DFT results

At the r2SCAN level, a (331)-oriented surface of LiNbRu2 (Fm-3m) shows a workfunction of 3.96 eV. At the r2SCAN level, the (101) surface of FeGe2 (I4/mcm) shows a workfunction of 4.53 eV.